First-principles data

Q: What does HSE06@PBE give for Al4Te2SeS [#156] (at 8 GPa)?
A: The theoretical bandgap is 1.0 eV.